DFT results

* Ru(acac)(CO)* dissociation on Ru(101̄5) (forming Ru(CO)* + acac*), acac: acetylacetonate: harmonic transition-state theory on r2SCAN+rVV10//rev-vdW-DF2 (remark: the same calculation in rev-vdW-DF2 missed its lab check on barriers; the barrier may be too low, as DFT didn't follow the whole path) log10 of the forward rate constant in s⁻¹ at 200 °C 6.6, log10 of the forward rate constant in s⁻¹ at 300 °C 7.6, log10 of the forward rate constant in s⁻¹ at 400 °C 8.3, base-10 logarithm of the per-site reverse rate constant in s⁻¹ at 300 °C and unit coverages 6.4
* β-ZrF4(-111), reaction Zr(acac)4* → Zr vacancy + Zr(acac)4(g) at a top Zr atom (originally bonded to 6 F), 1.80 nm² cell: HSE06-D3(BJ)//r2SCAN+rVV10 (remark: not checked against measurements; a state may be metastable) ΔE_des of the etch product 2.46 eV
* F⁻-induced Si–C bond rupture in Si(OH)₃-CH₂SiH₃ (a molecular model of SiC or SiCO) in aqueous media, no further explicit waters, etchant at 1 mol/L, associative path: r2SCAN-D4/SMD//B3LYP-D4 (remark: this method missed its lab check; B3LYP-D4 and ωB97M-V disagree, so the saddle may be misplaced; with so few waters the separated reactants lie too high, so the etchant seems too reactive) Δ‡G at 25 °C (greatest increase from the reactants or any preceding local minimum) 82.2 kJ/mol, lg(k/s⁻¹) per bond from Eyring theory at 25 °C and c(etchant) = 1 mol/L -1.6
* amorphous InGaZnO4, O atom (bonded to 2 In, 1 Ga and 1 Zn; 2.94 Å from the defect) at an O vacancy holding one H (charge +1; as H on metal; the missing O was bonded to 1 In, 1 Ga and 1 Zn; nearest metals Zn at 1.9 Å, Ga at 2.0 Å, In at 2.2 Å, Ga at 2.6 Å and Ga at 2.9 Å): HSE06 on r2SCAN geometries (remark: such values missed their lab check; a learned potential made the glass; the sign means little, as η is near 1) ¹⁷O C_Q 1.39 MHz
* beta-Si3N4 (P63/m), C on Si's site next to Ge on Si's site, charge 0, Cs symmetry: PBEsol at r2SCAN's lattice interatomic distance d_C–N from the defect C, averaged over 4 adjacent N atoms 1.522 Å
* formation of the WOCl₃(OH₂)⁺/Cl⁻ ion pair in electron collisions with free WOCl₄(OH₂) molecules: r2SCAN-D4//ωB97X-D3(BJ) (remark: not checked against measurements) thermodynamic threshold energy at 0 K 7.00 eV
* Rh cluster with 4 atoms on a free-standing MoS₂ single layer containing V_S at one in 16 top S sites, lowest-energy geometry found, no chemical reaction with the support: PBEsol (remark: the same calculation in r2SCAN+rVV10 missed its lab check; rests on an intact structure that is metastable against reacting with the surface) formation energy per atom with respect to bulk metal 1.56 eV, binding energy per atom relative to free atoms (positive = bound) 5.11 eV
* amorphous oxide of In and Ga in the atomic ratio 1:2, O atom (bonded to 3 Ga; 3.65 Å from the defect) at an O vacancy (charge +2; the missing O was bonded to 1 In and 2 Ga; nearest metals Ga at 2.1 Å, In at 2.1 Å, Ga at 2.2 Å, Ga at 2.6 Å and Ga at 3.4 Å): LAK on r2SCAN geometries (remark: such values missed their lab check; a learned potential made the glass; includes a lasting rearrangement of the glass) ¹⁷O C_Q 5.43 MHz
* amorphous Al2O3 with 7.2 OH per nm², reaction O-H* + MoCl5 → O-MoCl4* + HCl at a full inhibitor layer of HCOOH (bound by HCOOH + OH* → CHO2* + H2O; 4.5 per nm²), 1.11 nm² cell, gas at 10 Pa: transition-state theory on rev-vdW-DF2//r2SCAN+rVV10 (remark: not checked against measurements; an unconfirmed saddle; one patch of a glass that a learned potential made; other bonds change too; the slab has a lower form; with estimated vibrations) log10(net TOF / s⁻¹) at 250 °C, without competing reactions -11.8, log10(net TOF / s⁻¹) at 400 °C, without competing reactions -9.5, log10(net TOF / s⁻¹) at 550 °C, without competing reactions -8.0
* uncovered (0001) face of cobalt, C atom (in C4H4S; bonded to H and C, and to 3 Co of the surface) of reacted thiophene (rearranged), coverage 1.19 × 10¹⁴ cm⁻²: PBEsol ΔSCF on r2SCAN+rVV10 geometries (remark: its lab check passed, but had no case like this; other products may be lower) C 1s BE (vs. E_F, one-point calibration to experiment) 283.95 eV
* bare amorphous HfO2, reaction [C2H6N]* + HfCl4 → Cl* + [C2H6N]HfCl3* at a full inhibitor layer of (dimethylamino)trimethylsilane (bound by SiMe3(NMe2) → SiC3H9* + C2H6N*; 0.8 per nm²), 1.19 nm² cell, gas at 10 Pa: transition-state theory on r2SCAN+rVV10 (remark: not checked against measurements; a higher saddle may lie on the way; an upper limit; one patch of a glass that a learned potential made; with estimated vibrations) lg of the reactive collision probability at the surface at 250 °C 0.0
* O-adsorbed W(110) (θ = 7.1 O/nm², initially adsorbate-free surface), reaction O(g) → O(surface), periodic surface cell, 0.85 nm² in area: rev-vdW-DF2//r2SCAN+rVV10 (remark: r2SCAN+rVV10 missed its lab check) ΔE_r averaged over coverage from 0 to this value -7.42 eV
* SiN(CH3)2 adsorbed on Si-terminated Mo3Si(110): rev-vdW-DF2 (remark: this method missed its lab check) ΔE_form (ref. CH₄(g), NH₃(g), SiH₄(g), H₂(g)) 0.49 eV
* O vacancy binding two H atoms in amorphous In-Ga-Zn-O (In:Ga:Zn = 10:1:1), mean over sites, E_F = E_c, versus ½O₂ and ½H₂: DD-PBE0 (remark: a learned potential made the glass; not checked against measurements) charged-state formation energy (q = +2) 2.25 eV, charged-state formation energy (q = 0) 3.74 eV
* 4H-SiC(0001), with one OH on each top Si atom, F atom (bonded to Hf) of intact adsorbed HfF4, coverage 1.02 per nm²: r2SCAN ΔSCF on r2SCAN+rVV10 geometries (remark: not checked against measurements; an idealized termination) E_B(F 1s) − E_B(F 1s, F bonded to Hf in HfF₄ gas) -3.89 eV, initial-state term of ΔE_B(F 1s) relative to F attached to Hf in HfF₄ gas -2.60 eV, screening term in ΔE_B(F 1s) relative to Hf-bound F in HfF₄(g) -1.29 eV
* bare C54-TiSi2(001), C atom (in C3H9Si; bonded to 3 H and Si; one of 2 alike) of reacted SiMe3Cl (split into C3H9Si (on Si and Ti) and Cl (on Ti)), coverage 0.64 per nm²: RPBE ΔSCF on r2SCAN+rVV10 geometries (remark: not checked against measurements; the thin slab distorts; the surface is metastable, as it has a lower form; other products may be lower) C 1s core-level shift relative to C bonded to 3 H and Si in gas-phase SiMe3Cl (adsorbate-free surface's work function added) -2.03 eV
* gas-phase reaction Ru(CO)4(OH2) → Ru(CO)3(OH2) + CO: ωB97M(2)//PBE0-D3(BJ) (remark: this method missed its lab check) bond dissociation enthalpy, ΔH_298 103.4 kJ/mol
* amorphous silicon oxycarbide with 9% C and no H (modelled as Si42C10O64), one H2 molecule, at one cell's lowest site, centred 3 Å from the nearest atom of the undisturbed glass, closest contacts H to O 2.71 Å and H to O 2.94 Å: r2SCAN on r2SCAN+rVV10 geometries (remark: not checked against measurements; the glass is a bond-switching model) E(host + dissolved gas) − E(host) − E(free gas) -0.05 eV
* monoclinic (P21/c) ZrO₂ with Al on 3.12% of cation sites and F on 1.56% of anion sites, zero pressure, one Zr₃₁AlO₆₃F SQS: PBEsol direction-averaged clamped-strain static permittivity 20.3, smallest principal component of the clamped static dielectric tensor 16.8, intermediate principal clamped static permittivity ε^S 21.4, largest principal static dielectric constant at fixed strain 22.7
* face-centered cubic Cu(111) with randomly deposited, annealed Cl at an areal density of 4.5 atoms/nm², ensemble average over 2 supercells, each 89 Å² in surface area: r2SCAN + Boltzmann transport (remark: this method missed its lab check) surface diffuseness 1 − p (0 = fully specular) 0.584, surface-scattering contribution to the resistivity–thickness product per surface, thick-film limit 6.81 μΩ cm nm
* Ni(CH3NC(CH3)NCH2) adsorbed on Ni-terminated δ-Ni2Si(100) (axes b < a < c): rev-vdW-DF2 C-C bond length of the adsorbed species 1.50 Å
* magnesium- and tin-codoped wurtzite AlN, with 8.33% and 8.33% of cation sites occupied, respectively, zero pressure, one Al₄₀Mg₄Sn₄N₄₈ SQS: r2SCAN v_L along c at constant D 9.97 km/s
* a-SiO₂ with a surface OH coverage of 4.1 per nm², reaction OH* + OctSH → C8H17S* + H2O (OctSH = 1-octanethiol), 2.90 nm² supercell, gas pressure 10 Pa: transition-state theory on HSE06-D3(BJ)//r2SCAN+rVV10 (remark: r2SCAN+rVV10 missed its lab check on sticking probabilities; one patch of a glass that a learned potential made; the slab has a lower form) activation energy for reaction out of the adsorbed state from the Arrhenius equation at 250 °C 1.76 eV, log10 of the rate constant from the adsorbed state in s⁻¹ at 250 °C -5.8, log10 of the reverse rate constant in s⁻¹ at 250 °C -1.7, lg of the reactive collision probability at the surface at 250 °C -13.9
* Ta adatom on bcc Mo(211), one per surface cell, surface cell area 146 Å²: r2SCAN average Mo-Ta bonding distance, added atoms to substrate atoms 2.81 Å
* TaI₅ + CH₃OH → Ta(CH₃O)I₄ + HI (gas-phase protonolysis): transition-state theory with Eckart tunneling on PW6B95-D3(BJ)//ωB97X-D3(BJ) (remark: the same calculation in ωB97M-V missed its lab check on rates) common logarithm of the high-pressure limiting rate coefficient in cm³ molecule⁻¹ s⁻¹ at 100 °C -14.3, common logarithm of the high-pressure limiting rate coefficient in cm³ molecule⁻¹ s⁻¹ at 200 °C -14.2, common logarithm of the high-pressure limiting rate coefficient in cm³ molecule⁻¹ s⁻¹ at 300 °C -14.2, common logarithm of the high-pressure limiting rate coefficient in cm³ molecule⁻¹ s⁻¹ at 400 °C -14.1
* Pca2_1 Hf₀.₅Zr₀.₅O₂ (111) slab in vacuum (5 cation layers), polar axis: c, ordering: alternate Hf/Zr planes, supercell: 1×2, O²⁻ transferred from negative to positive face: 1 per 91 Å²: r2SCAN+rVV10 (remark: not checked against measurements) cation-plane spacing d(1–2), numbered inwards from the face at the positive end of the polarisation 2.998 Å, cation-plane spacing d(2–3), numbered inwards from the face at the positive end of the polarisation 2.937 Å, cation-plane spacing d(3–4), numbered inwards from the face at the positive end of the polarisation 2.950 Å, cation-plane spacing d(4–5), numbered inwards from the face at the positive end of the polarisation 2.948 Å
* clean (100) surface of TiN, reaction Ru(C6H6)(chd) → Ru(chd)* + C6H6* (Ru(C6H6)(chd) = (benzene)(1,3-cyclohexadiene)ruthenium) at a full inhibitor layer of acetylacetone (enol) (bound by Hacac → C5H7O2* + ½ H2; 3.4 per nm²), less one molecule per cell,, 1.78 nm² supercell, gas pressure 10 Pa: transition-state theory on r2SCAN+rVV10 (remark: not checked against measurements; from a constrained structure, not a true saddle; its electronic state is in doubt; with estimated vibrations) activation energy for reaction out of the adsorbed state from the Arrhenius equation at 250 °C 1.40 eV, log10 of the frequency factor for reaction of the adsorbed molecule in s⁻¹ at 250 °C 13.0, log10 of the rate constant from the adsorbed state in s⁻¹ at 250 °C -0.5, log10 of the gross forward rate per site in s⁻¹ at 250 °C, not corrected for the reverse reaction -9.4
* amorphous In-Ga-Zn oxide (In:Ga:Zn = 3:1:2), In atom (bonded to 4 O at 1.99 to 2.05 Å), defect-free, quenched sample 5: r2SCAN (remark: such values missed their lab check, which had only other elements; a learned potential made the glass) ¹¹⁵In quadrupole coupling C_Q (eQV_zz/h) 146 MHz, electric-field-gradient (EFG) asymmetry η 0.83
* gas-phase dissociative ionization e⁻ + CoCp(CO)(NH3) → CoCp(CO) + NH3⁺ + 2 e⁻: r2SCAN-D4//ωB97X-D3(BJ) (remark: not checked against measurements; a ground state's spin is unsure) thermodynamic threshold energy at 0 K 10.47 eV
* reaction (MeCp)* → cyclo[C(CH2)CHCHCHCH]* + H* on Ir(111): RPBE//rev-vdW-DF2 (remark: not checked against measurements) reaction energy at infinite separation of the adsorbed species -0.32 eV
* an adlayer of NH on Al/Ni-terminated NiAl(110), 0.94 nm² cell: r2SCAN+rVV10//rev-vdW-DF2 (remark: not checked against measurements; the surface itself rearranges; at best metastable in rev-vdW-DF2) average formation energy per adsorbate at a coverage of 13.8 nm⁻², relative to gas-phase NH₃ and H₂ 0.01 eV
* Cu_3 cluster on 1L-WS₂, non-reacted adsorption configuration: PBEsol (remark: the same calculation in r2SCAN+rVV10 missed its lab check) energy of the heaped or upright form less the flat-lying form -0.26 eV